According to TM, ZrRh2Li (P4/mmm, no. 123) has a volume of 15 Å³ per atom. According to PET-MAD-S 1.6 (machine-learned potential), Nb6InSn (Pm-3, no. 200) (-1% uniaxial strain along [001]) has a volume of 19 Å³ per atom.